Calculated properties

Calculations on the addition channel of the gas-phase MoO2Cl2 + H2 reaction leading to Mo(OH)2Cl2 with transition-state theory with Eckart tunneling on ωB97M-V//ωB97X-D3(BJ) (remark: not checked against measurements; needs a change of spin, so may be far slower; may be far slower at low pressure; a path in another spin may be far faster) yield a log10 of the rate constant in cm³ molecule⁻¹ s⁻¹ (100 °C, singlet path, high-pressure limit) of -39.9, a log10 of the rate constant in cm³ molecule⁻¹ s⁻¹ (200 °C, singlet path, high-pressure limit) of -35.1, a log10 of the rate constant in cm³ molecule⁻¹ s⁻¹ (300 °C, singlet path, high-pressure limit) of -31.4 and a log10 of the rate constant in cm³ molecule⁻¹ s⁻¹ (400 °C, singlet path, high-pressure limit) of -28.7.

Calculations on the gas-phase reaction AlI3 + H2S → AlI2(SH) + HI with PBE0-D3(BJ) (remark: not checked against measurements) yield a reaction enthalpy at 298 K of 32.1 kJ/mol and a reaction entropy at 298 K and 1 bar of 9 J/(mol K).

Calculations on the surface step WBr5* + SiI3* → WBr4* + SiBrI3* on the silicon-terminated (112) face of tetragonal WSi2 with harmonic transition-state theory on r2SCAN+rVV10//rev-vdW-DF2 (remark: the same calculation in rev-vdW-DF2 missed its lab check on barriers; only an estimate, as no saddle converged) yield a log10 of the forward rate constant in s⁻¹ (200 °C, per site at unit coverages) of 0.8, a log10 of the forward rate constant in s⁻¹ (300 °C, per site at unit coverages) of 2.9 and a log10 of the forward rate constant in s⁻¹ (400 °C, per site at unit coverages) of 4.4.

Calculations on the gas-phase ion-pair formation e⁻ + Hf(NCO)4 → Hf(NCO)3⁺ + NCO⁻ + e⁻ with r2SCAN-D4//ωB97X-D3(BJ) (remark: not checked against measurements) yield a thermochemical threshold energy at 0 K of 9.28 eV.

With RPBE//rev-vdW-DF2, we obtain for scission of surface-bound SiHOH into surface-bound OH and SiH on Mo(110) (remark: not checked against measurements) a reaction energy (each species adsorbed separately) of -0.05 eV.

With r2SCAN+rVV10, we obtain for the reaction H(surface) + HI(g) → I(surface) + H2(g) on Si0.5Ge0.5(100)-(2×1), one H per dimer atom, with 1.6 H per nm² then replaced by I (1.23 nm² supercell) (remark: this method missed its lab check on metals; one random arrangement of the alloy) a mean reaction energy (from zero up to this coverage) of -1.00 eV and a mean reaction energy (from 0.8 per nm² up to this coverage) of -1.00 eV.

Calculations on the gas-phase reaction MoOF4 + SiCl(OSiH3)3 → Mo(OSi(OSiH3)3)ClF4 (second reactant: a molecular model of a chloride; surface modeled: silica) with ωB97X-D3(BJ) yield a Si-Cl distance (broken bond, in the product) of 3.46 Å, a Si-Cl Mayer bond order (broken bond, in the product) of 0.00, a Mo-Cl distance (new bond in the product) of 2.31 Å, a Mo-Cl Mayer bond order (new bond in the product) of 1.05, a Si-O distance (new bond in the product) of 1.69 Å and a Si-O Mayer bond order (new bond in the product) of 0.87.

Calculations on Bi-doped Ge (Fd-3m, 3.4×10²⁰ cm⁻³, 0.781 at.% substitutional Bi) (periodic arrangement of neutral dopant atoms, undoped bulk r2SCAN cell dimensions, without spin-orbit coupling, E_CBM evaluated at L) with LAK on r2SCAN geometries (remark: not checked against measurements) yield a number of free electrons per dopant of 1.

With DFT-r2SCAN, we obtain for an O–H defect pair (O_{As}–H_{i}) in cubic gallium arsenide (most stable configuration of each charge state) a transition level above valence band (+2/0) of 0.09 eV, a pressure coefficient of the transition level's height above the valence band (+2/0) of -70 meV/GPa and a pressure coefficient of the transition level's depth below the conduction band (+2/0) of 181 meV/GPa.

Calculations on the ligand transfer O* + CCl4 → O-CCl3* + Cl*, which hands Cl to a top Hf atom (originally bonded to 5 O) on bare amorphous HfO2 (1.19 nm² cell) with RPBE//r2SCAN+rVV10 (remark: not checked against measurements; a lower path may exist; one patch of a glass that a learned potential made) yield an activation barrier (from the adsorbed state) of 0.78 eV, a transition-state energy (relative to the separated reactants) of 1.15 eV, a reverse barrier of 1.54 eV and an overall barrier (largest rise from any state to a later one) of 1.15 eV.

With r2SCAN ΔSCF on r2SCAN+rVV10 geometries, we obtain for a Cl atom (bonded to Hf; one of 3 alike) of intact adsorbed HfCl4 on bare Ge(100), with buckled dimers (p(2×2)) (coverage 0.78 per nm²) (remark: its lab check passed, but had no case like this) a core-level Cl 2p3/2 binding energy (from the vacuum level of the adsorbate-free surface, calibrated to one measured line) of 203.31 eV.

Calculations on AlCl2_ads → AlCl_ads + Cl_ads on aluminum-terminated RuAl(100) with harmonic transition-state theory on r2SCAN+rVV10//rev-vdW-DF2 (remark: the same calculation in rev-vdW-DF2 missed its lab check on barriers) yield a log10 of the forward rate constant in s⁻¹ (200 °C) of 5.2, a log10 of the forward rate constant in s⁻¹ (300 °C) of 6.6, a log10 of the forward rate constant in s⁻¹ (400 °C) of 7.5 and a log10 of the backward rate constant in s⁻¹ (300 °C, per site at unit coverages) of 10.0.

With DFT-r2SCAN, we obtain for Al-doped polar orthorhombic Hf0.5Zr0.5O2 (Pca2₁) with Al on 6.25% of cation sites and charge-compensating vacancies on 1.56% of O sites (single-domain (001) epitaxial film at -1% in-plane biaxial strain, single Hf15Zr15Al2O63 SQS, 1 ∥ long axis, 3 ∥ polarization defined relative to the fluorite phase) (remark: not checked against measurements) a piezoelectric constant e33 of -0.97 C/m², a piezoelectric constant e31 of -1.60 C/m², a piezoelectric constant e32 of -1.67 C/m², a piezoelectric constant e15 of -0.26 C/m² and a piezoelectric constant e24 of 1.01 C/m².

Calculations on B on Si's site next to Zn on Si's site in diamond cubic Si (space group Fd-3m) (net spin 0 μB at charge -1 and 1 μB at charge -2) with DFT-HSE06 (remark: the pair isn't bound at some charges; such values missed their lab check) yield an emission width at 0 K (hole capture at charge -2) of 0.12 eV.

With LAK, we obtain for the lanthanum vanadium nitride La3V2N6 (space group I4/mmm, #139) (DFT-r2SCAN optimised crystal structure) a ballistic conductance per area (across the (001) plane) of 0.0553 ×10¹⁵ S/m², a ballistic conductance per area (across the (100) plane) of 0.278 ×10¹⁵ S/m², a ballistic conductance per area (across the (110) plane) of 0.294 ×10¹⁵ S/m², a ballistic conductance per area (across the (101) plane) of 0.273 ×10¹⁵ S/m² and a ballistic conductance per area (across the (111) plane) of 0.291 ×10¹⁵ S/m².

Calculations on the decomposition of surface-bound SiH2CH3 to surface-bound CH3 and SiH2 on silicon-terminated tetragonal MoSi2(112) with optB88-vdW//rev-vdW-DF2 (remark: not checked against measurements) yield a reaction energy (each species adsorbed separately) of -0.29 eV.